compound; system; method; remark; per-cell infrared absorption intensity for light polarized normal to the surface [km/mol]
Si(100)-(2×1):H with one H bonded to each Si of every dimer; band of the Si-H stretch of SiH bonded to three Si (6 modes per cell) at the reacting site before the step Si-H* + Ru(EtCp)(dmpd) → Si-Ru(EtCp)* + Hdmpd (dmpd = 2,4-dimethylpentadienyl), 1.2 nm² cell; r2SCAN+rVV10; not checked against measurements; 110
hydroxylated (-111) face of monoclinic-phase ZrO2 with bridge-bonded OH at an areal density of 4.5 nm⁻²; band of the Hf-Cl stretch of Cl bonded to Hf (one mode per cell) at the reacting site before the step O-HfCl3* + H2O → O-HfCl2(OH)* + HCl (earlier: HfCl4 binds at O-H and loses Cl as HCl), 1.3 nm² cell; r2SCAN+rVV10; "not checked against measurements; less sure, as it couples to atoms that were held"; 12